Experimentally, SiO2 (P3221) has a band gap of 9.0 eV (quartz, approximate). G0W0 with the Bethe-Salpeter equation (from r2SCAN) gives low quartz (SiO$_{2}$) (remark: estimated for the indirect exciton, with the direct one at 8.87 eV) a calculated optical energy gap from BSE on top of G0W0 of 8.56 eV.
r2SCAN+rVV10 predicts that Fr$_{2}$SrCdAt$_{6}$ (100) in I4/m has a γ$_{surf}$ of 0.21 J/m^2.
r²SCAN predicts that BaMn$_{3}$S$_{4}$ in Pnma has a cell volume per atom of 23.7 Å^3/atom.
r2SCANh gives NaCaHf$_{2}$Ta$_{4}$O$_{12}$ in Pmmm a calculated direct band gap of 1.36 eV, a density of 9.09 g/cm³ and an E$_{compound}$ − E$_{competing}$ phases of 11 meV/atom.